Calculated properties

oxygen vacancy in amorphous indium–gallium–zinc oxide (In:Ga:Zn atomic ratio 1:1:2), 162-atom sample no. 4 by r2SCAN (remark: a learned potential made the glass; not checked against measurements) => mean energy over all O sites, relative to the most stable form found (charge +2, each only locally relaxed) 1.39 eV, standard deviation of the energy over all O sites (charge +2, each only locally relaxed) 0.65 eV
low-density amorphous InGaZnO$_4$ (4.75 g/cm³) with an O vacancy, 168-atom sample no. 1 by r2SCAN (remark: a learned potential made the glass; not checked against measurements) => mean energy over all O sites, relative to the most stable form found (charge +2, each only locally relaxed) 1.59 eV, standard deviation of the energy over all O sites (charge +2, each only locally relaxed) 0.66 eV